DFT results

Q: What does RPBE//rev-vdW-DF2 give for SiHF2(a) → SiF2(a) + H(a) on the Rh(111) facet (remark: the saddle is mainly another motion than the bond's breaking; the top lies below the separated reactants or products)?
A: The forward activation barrier from the adsorbed reactant is -0.01 eV.

Q: What does PBEsol on HSE06 geometries give for a gallium-vacancy complex (Ga_Si–Vac_Si) in Si (charge 0, spin 1/2, about Cs symmetry, nucleus: Ga with 3 Si at 2.37 to 2.38 Å, part of the defect, 4.06 Å from the atom with the most spin) (remark: rough, as it's sensitive to the k-mesh; the isotropic part lacks core polarization)?
A: The ⁶⁹Ga isotropic hyperfine coupling is -3.90 MHz and the anisotropic part (A∥ − a_iso)/2 of the ⁶⁹Ga hyperfine interaction is 4.24 MHz.

Q: What does PBE0-D3(BJ)//ωB97X-D3(BJ) give for the dissociation of SiF2I into SiF2 and I in the gas phase (remark: not checked against measurements)?
A: The BDE at 0 K is 1.39 eV.

Task: estimate the r2SCAN meta-GGA result for an O atom (bonded to 3 In and 1 Zn; 3.37 Å from the defect) at an O vacancy (charge +2; the missing O was bonded to 2 In and 1 Ga; nearest metals In at 2.4 Å, Ga at 2.6 Å, Ga at 2.8 Å, In at 3.0 Å and Ga at 3.2 Å) in non-crystalline In–Ga–Zn oxide with [In]:[Ga]:[Zn] = 1:2:1 (remark: not checked against measurements; a learned potential made the glass; without the cell's charged background, about 0.2 eV higher per unit of positive charge; with the core hole its sign may differ).
Answer: initial-state O 1s core-level shift (CLS) from the mean O binding energy in the defect-free film -0.28 eV and initial-state chemical shift of the O 1s XPS binding energy from the same atom's defect-free value 0.07 eV

Task: estimate the transition-state theory on r²SCAN+rVV10 result for the reaction Ta(NtBu)(NMe2)3 → C10H26N4Ta* + H* (by C-H scission; Ta(NtBu)(NMe2)3 = (tert-butylimido)tris(dimethylamido)tantalum) at a full inhibitor layer of aniline (bound by aniline → C6H6N* + ½ H2; 1.9 per nm²) on bare Ru(0001) (1.57 nm² cell, gas at 10 Pa) (remark: not checked against measurements; with estimated vibrations).
Answer: Arrhenius activation energy of the reaction from the adsorbed state at 250 °C 0.48 eV, log10(ν / s⁻¹) of the reaction out of the adsorbed state at 250 °C 8.8, log10 of the rate constant from the adsorbed state in s⁻¹ at 250 °C 4.2, log10 of the rate constant of the reverse reaction in s⁻¹ at 250 °C 5.5 and log10 of the reaction probability per impingement at T = 250 °C -5.6

Task: estimate the rev-vdW-DF2 result for BHOC(CF3)(CHC(CF3)(O)) on Ir(111) (remark: some starts fell apart, so it may be short-lived).
Answer: d_min(B–Ir), adsorbate B to surface Ir 2.08 Å, d_min(C–Ir), adsorbate C to surface Ir 2.15 Å, d_min(O–Ir), adsorbate O to surface Ir 2.03 Å, adsorbate B–H bond length 1.20 Å, adsorbate B–O bond length 1.37 Å and longest O–C bond in the adsorbed species 1.39 Å

Task: estimate the r²SCAN + T-matrix and Boltzmann transport result for tungsten incorporated on the hafnium sublattice (W_Hf) in m-HfO2 (defect charge +2, conc. 1E20 cm-3, w/o free-carrier scattering, directional avg.) (remark: this method missed its lab check on dopants that give free carriers; the defect's scattering is probably a little low; the change in the bonds probably reaches beyond the atoms calculated; the host's anharmonic force constants fit less well than usual).
Answer: phonon heat conductivity at a temperature of 200 K 18.9 W/(m K), phonon heat conductivity at a temperature of 400 K 8.97 W/(m K) and phonon heat conductivity at a temperature of 600 K 6.09 W/(m K)

Task: estimate the B2GP-PLYP-D3(BJ)//ωB97X-D3(BJ) result for the gas-phase dissociation Ru(EtCp)Et(CO)2 → Ru(EtCp)(CO)2 + C2H5 (remark: not checked against measurements).
Answer: BDE at 0 K 2.34 eV

Task: estimate the r2SCAN meta-GGA result for S on O's site next to a vacancy of O in α-quartz SiO2 (P3221) (net spin 1 μB at charge +1 and 0 μB at charge 0, in a metastable form at charge +1) (remark: one charge is never the lowest (negative U); such values missed their lab check).
Answer: Franck–Condon energy EFC in final charge state +1, from the ground-state geometry of initial charge state 0 0.84 eV, electron–phonon coupling strength (Huang–Rhys factor) in charge state +1, from the geometry of charge state 0 16, ħΩ (charge +1, +1/0 configuration coordinate) 37 meV, Franck–Condon energy EFC in final charge state 0, from the ground-state geometry of initial charge state +1 1.01 eV, electron–phonon coupling strength (Huang–Rhys factor) in charge state 0, from the geometry of charge state +1 18 and ħΩ (charge 0, +1/0 configuration coordinate) 43 meV

Task: estimate the ωB97M-V/C-PCM//B3LYP-D4 result for the GeH2(GeH3)-H + HO2⁻ reaction (aqueous Ge–H oxidation, Ge cluster model) (extra explicit H2O: 3, etchant: 1 mol/L, mechanism: one-step oxidation) (remark: this method missed its lab check; probably too high, as this functional overestimates saddles with a long O-O bond).
Answer: ΔG(separated reactants → TS, 25 °C) for concerted formation of Ge–O and H–O and cleavage of Ge–H and O–O 152.5 kJ/mol

Q: What does DFT (PBEsol) give for Rh self-diffusion along the coincidence interface of Rh(111) with Ti-terminated TiN(111) (coincidence-site match of 16:13 surface cells, θ = 13.9°, TiN strain -0.4%, -0.4%) (remark: the same calculation in r2SCAN missed its lab check; an idealized interface)?
A: The Rh vacancy migration energy along [-101] is 1.98 eV, the Rh vacancy migration energy along [1-21] is 1.98 eV, the self-interstitial migration barrier along [-101] (Rh) is 1.53 eV and the self-interstitial migration barrier along [1-21] (Rh) is 1.53 eV.

Q: What does CCSD(T)//ωB97X-D3(BJ) give for dissociative electron capture by gaseous Ni(CO)2(PH3) to form the Ni(CO)2⁻ anion and neutral PH3 (remark: not checked against measurements; some of this molecule's thresholds have a large triples correction; spin-contaminated)?
A: The 0 K thermochemical limit for the reaction is 0.83 eV.

Task: estimate the HISS result for N_O in low-density a-InGaZnO4 (5.53 g/cm³) (on the oxygen site formerly bound to gallium at 1.86 Å, zinc at 1.94 Å and indium at 2.32 and 2.40 Å) (remark: a learned potential made the glass; not checked against measurements, and a related check on crystals missed; one site in one model).
Answer: V_O filling energy per ½N2 (charge 0 vacant, -1 occupied, εF at the CBM, negative if energy is released) -0.34 eV and V_O filling energy per ½N2 (charge +2 vacant, -1 occupied, εF at the CBM, negative if energy is released) -1.01 eV

Task: estimate the LAK ΔSCF on r²SCAN geometries result for a Zn atom (neighbours O at 2.00, 2.00, 2.04, 2.13 and 2.31 Å; nearest metal Ga at 2.92 Å) in non-crystalline In–Ga–Zn oxide with [In]:[Ga]:[Zn] = 1:3:2 (defect-free quenched configuration #1) (remark: not checked against measurements; a learned potential made the glass).
Answer: Zn 2p core-level binding energy shift relative to the Zn average in the defect-free film 0.04 eV

Task: estimate the r²SCAN+rVV10 result for the reaction N2(g) → N2* (addition to dangling bonds; one N atom bonds to each site) at two neighbouring atoms of a step's edge (bare Si and bare Si) on otherwise H-terminated 4H-SiC(000-1) with bilayer steps (2.62 nm² slab cell) (remark: its electronic state is in doubt).
Answer: zero-point energy correction to the activation energy from the adsorbed state 0.00 eV

Task: estimate the ωB97M-V//ωB97X-D3(BJ) result for gaseous 4-NCC6H4NH2 (name: 4-aminobenzonitrile).
Answer: cation relaxation energy (E_relaxed − E_neutral geometry) -0.26 eV